Calculated properties

Crystal  Space group  System  Method  Remark  Result
2H-tungsten disulphide  P6<sub>3</sub>/mmc  Ta–H defect pair (Ta<sub>W</sub>–H<sub>i</sub>), 2H polytype, at the measured lattice, charge 0, C2v symmetry, local vibrational mode: the highest of 4  r2SCAN meta-GGA  -  isotope shift of the harmonic wavenumber (D in place of the defect's H) -474.3 cm-1; harmonic H/D wavenumber ratio (D in place of the defect's H) 1.411
aluminium nitride  -  C–Sc defect pair (CN–ScAl), charge +3, C1 symmetry, local vibrational mode: the only one, mainly a stretch of N-C  r2SCAN meta-GGA  -  isotope shift of the harmonic wavenumber (¹³C in place of ¹²C at the defect's C) -25.3 cm-1; isotope shift of the harmonic wavenumber (¹⁵N in place of ¹⁴N at an N 1.38 Å from the defect's C) -15.9 cm-1
gallium(III) arsenide  -  N–O defect pair (NAs–OAs), charge +1, Cs symmetry, local vibrational mode: the 3rd highest of 6, shared by the defect's N and O  r2SCAN meta-GGA  -  isotope shift of the harmonic wavenumber (¹⁵N in place of ¹⁴N at the defect's N) -2.6 cm-1; isotope shift of the harmonic wavenumber (¹⁸O in place of ¹⁶O at the defect's O) -5.1 cm-1
HfO2  Pca21  C on O's site next to Sc on Hf's site, charge +2, at a 3-fold site of O, C1 symmetry, local vibrational mode: the highest of 2  r2SCAN meta-GGA  its lab check passed, but had no case like this  isotope shift of the harmonic wavenumber (¹³C in place of ¹²C at the defect's C) -28.3 cm-1
bixbyite indium sesquioxide  Ia-3  O–O defect pair (O<sub>i</sub>–O<sub>i</sub>), charge -2, C1 symmetry, local vibrational mode: the 3rd highest of 5  r2SCAN meta-GGA  its lab check passed, but had no case like this  isotope shift of the harmonic wavenumber (¹⁸O in place of ¹⁶O at both of the defect's O) -5.0 cm-1; isotope shift of the harmonic wavenumber (¹⁸O in place of ¹⁶O at an O 2.55 Å from the defect's O) -3.5 cm-1